crystal & method & remark & Ge–V pair migration energy along [0001] (Ru sites) [eV] & Ge–V pair migration energy along [4-510] (Ru sites) [eV] & E_m^[0001] (Ge interstitial/interstitialcy) [eV] \\
\hline
Ge diffusion along the Σ7 (21-30)[0001] symmetric tilt grain boundary in hcp Ru & PBEsol & the same calculation in r2SCAN missed its lab check & 2.27 & 2.79 & 1.09 \\